Task: estimate the DFT-r2SCAN result for Na5BiF8 (C2/m).
Answer: average Na-site bond length (6 nearest neighbors) 2.499 Å